- wurtzite GaN in P6₃mc, boron–aluminum complex (B_Ga–Al_Ga), charge +1, Cs symmetry, local vibrational mode: the 5th highest of 10 found about its light atoms, in a phonon gap: DFT-r2SCAN (remark: further local modes may be missing) angle between the c axis and the displacement of the defect Al atom 42 °